Calculated properties

Ag2MgSiSe4 in I-4 / HSEsol / computed Eg^dir 2.21 eV / D_calc 4.96 g/cm^3 / decomposition energy ΔEd (compound minus competing phases) 12 meV/atom
Lu2RuO6 in C2/c / DFT-HSE06 / computed Eg^dir 2.22 eV / D_calc 8.27 g/cm^3
Fe₂Mn₂Cd₃Li₅Rb₇Se₁₄ in #8 / DFT-HSE06 / computed Eg^dir 1.87 eV
Cu₄BaO₅ in #83 / DFT-r2SCAN / computed Eg^dir 1.04 eV
Mg₆Sb₃P in #206 / DFT-HSE06 / computed Eg^dir 1.58 eV
dolomite-type MgSnB₂O₆ / DFT-r2SCAN / computed Eg^dir 4.78 eV
MnCu₂Cl₄ in #121 / DFT-HSE06 / computed Eg^dir 3.14 eV / D_calc 3.22 g/cm^3 / decomposition energy ΔEd (compound minus competing phases) 22 meV/atom
BeGeO₃ in #63 / DFT-r2SCAN / computed Eg^dir 3.55 eV